Computed values

ordered Cd<sub>0.25</sub>Zn<sub>0.75</sub>S<sub>0.75</sub>Te<sub>0.25</sub> (Cm, monoclinic), under uniaxial strain of +1.5% in the [100] direction | WC | volume 23.1 Å³ per atom
In<sub>4</sub>BPSb<sub>4</sub> (R3m, rhombohedral) | r2SCAN | volume 30.6 Å³ per atom